Computed values

Crystal; Space group; Case; Functional; Remark; Result
Ba₂H₃I (101̄1); P3̄m1; outermost layer half a layer of H, subsurface H and Ba₂I, from the bulk band edges; HSE06; -; conduction band minimum below the vacuum level 1.4 eV
Ge₄SeTe₃ (010); P2/c; outermost layer 2 Te, subsurface 2 Ge, from the bulk band edges; r²SCAN+rVV10; -; conduction band minimum below the vacuum level 4.1 eV
In₂O₃ (indium(III) oxide); -; migration of the Cl interstitial, bixbyite, 1- charge state; RPA+ on r²SCAN's orbitals; this method missed its lab check; migration energy Em for 3D transport 1.96 eV
zinc aluminate spinel; -; Al-site Mg (Mg_Al), optimal growth conditions for forming the defect; r²SCAN with HSE06 band edges; further charges may be stable; defect formation enthalpy with the Fermi energy at midgap -0.13 eV